DFT results

[r2SCAN+rVV10 with HSE06 band edges] cadmium iodide/platinum dioxide heterobilayer: ΔEc (top layer relative to the bottom layer) = 1.16 eV
[r2SCAN+rVV10] titanium(0001)/Sr-terminated strontium hafnate (010) interface (remark: this method failed a lab check: a work of adhesion's change between two substrates): interfacial cleavage energy = 1.82 J/m², min(W_sep, 2γ_metal) = 1.82 J/m², contact angle (CA) = 104 deg
[r2SCAN+rVV10] I4/mmm In(001) on P42/mnm MgF2(100) (remark: this method failed a lab check: work of separation): work of separation (WoS) = 0.227 J/m²
[r2SCAN+rVV10 with HSE06 band edges] I41/amd titanium dioxide (112)/I4/mmm strontium orthotitanate (001) heterointerface: ΔEv (film relative to the substrate) = -2.08 eV, ΔEc (film relative to the substrate) = -2.02 eV
[r2SCAN meta-GGA] Fe6 N1 Si2 (space group I4/mmm): maximum magnetic moment on an individual atom = 2.42 μB, magnetization = 0.00 T, absolute value of the spin polarization at EF = 0.00 %, E(lowest non-FM order) − E(FM) = -60 meV per magnetic atom
[r2SCAN+rVV10 with HSE06 band edges] P63/mmc molybdenum disulfide (0001)/Immm Na2PtO2(001) heterointerface: ΔEv (film relative to the substrate) = -0.331 eV, ΔEc (film relative to the substrate) = -2.07 eV
[r2SCAN+rVV10 with HSE06 band edges] Fm-3m RbCl(100) on Fm-3m BaS(100): ΔEv (film relative to the substrate) = -2.56 eV, ΔEc (film relative to the substrate) = 0.667 eV
[r2SCAN, harmonic] C6 F2 Li1 Ta6 (space group P-4m2): min ω_opt(Γ) (r2SCAN, < 0 if imaginary) = 49 cm⁻¹, r2SCAN maximum zone-center phonon frequency without the nonanalytic correction = 637 cm⁻¹, ω_min at cell-doubling q-points (r2SCAN, negative if imaginary) = 15 cm⁻¹, r²SCAN minimum phonon frequency (negative if imaginary, otherwise set to 0) = 0 cm⁻¹, highest phonon frequency calculated with r2SCAN = 733 cm⁻¹, phonon DOS centroid (r2SCAN) = 366 cm⁻¹
[r2SCAN+rVV10] P4/nmm strontium hydride chloride (001) deposited on C2/m arsenic telluride (100): work of separation (WoS) = 0.201 J/m², smallest cross-interface atomic separation = 3.51 Å, interface dipole (ID) = 0.0473 eV
[r2SCAN+rVV10] Pm-3m ScPt3(100) on Fm-3m SrO(100): smallest cross-interface atomic separation = 2.11 Å, interface dipole (ID) = 2.50 eV
[r2SCAN+rVV10] P6422 tantalum disilicide (0001) deposited on Fm-3m calcium sulfide (100): smallest cross-interface atomic separation = 2.63 Å, interface dipole (ID) = 1.32 eV
[r2SCAN meta-GGA] C2 Ge1 Ta1 Ti2 (space group P63/mmc): E_form = -0.9 eV/atom
[r2SCAN+rVV10] Im-3m molybdenum(111) deposited on P63mc zinc sulfide (0001)A [4H polytype] (remark: this method failed a lab check: work of separation): work of separation (WoS) = 2.07 J/m²
[r2SCAN+rVV10] Fm-3m ytterbium(100) deposited on Fm-3m magnesium sulfide (100): smallest cross-interface atomic separation = 2.73 Å, interface dipole (ID) = -0.144 eV
[HSE06 with spin–orbit coupling] GaAsSb (Sb content 75%)/aluminum arsenide heterojunction, strained to In0.3125Ga0.6875As (110): ΔEc (second layer relative to the first layer) = 0.0601 eV, ΔEv (first layer relative to the second layer) = 1.36 eV, theoretical energy gap of the first layer = 0.475 eV, theoretical energy gap of the second layer = 1.90 eV
[r2SCAN+rVV10] Pm-3m FeCo(110) deposited on P42/mnm germanium dioxide (110) (remark: this method failed a lab check: work of separation): work of separation (WoS) = 1.85 J/m²